Simulation summary

Formula	Space group	System	Method	Remark	Result
In4BiSb3	No. 215	+0.8% [001] uniaxial strain	PBEsol	-	energy relative to the unstrained structure 0.182 meV/atom; uniaxial stress σ (positive in tension) 0.234 GPa
beta-PbO2	No. 136	-1.2% (100) biaxial strain	vdW-DF3-opt1	-	energy relative to the unstrained structure -0.392 meV/atom; mean biaxial stress (tension positive) -0.940 GPa
MgMoN2	No. 194	+4.5% (10-10) biaxial strain	r²SCAN	-	energy relative to the unstrained structure 64.71 meV/atom; mean biaxial stress (tension positive) 21.93 GPa
SiSSe	Ima2	+2% biaxial strain in the (010) plane	rVV10	doubtful: it relaxed to a cell whose proportions differ from the given one's by over 8%	energy relative to the unstrained structure 3.301 meV/atom; mean biaxial stress (tension positive) 1.002 GPa